{"compound": "thermal ALD growth of Rh on the Rh(111) surface by alternating (η5-C5H5)Rh(η4-C4H6) and NH3 pulses", "system": "doses: 10 Pa for 2 s then 100 Pa for 10 s, with 5 s purges", "method": "a mean-field microkinetic model on rev-vdW-DF2 (worse than guessing on published processes)", "remark": "this model missed its lab check; the precursor already loosens a ligand as it lands; the model has no sink for the precursor's carbon, so any that stays limits growth; no growth of Rh, with solid C favoured; that may be false, as this functional puts deposition too far uphill", "net Rh loading per cycle at T = 100 °C [atoms/nm²]": 0.00, "net Rh loading per cycle at T = 200 °C [atoms/nm²]": 0.00, "net Rh loading per cycle at T = 300 °C [atoms/nm²]": 0.00, "net Rh loading per cycle at T = 400 °C [atoms/nm²]": 0.052}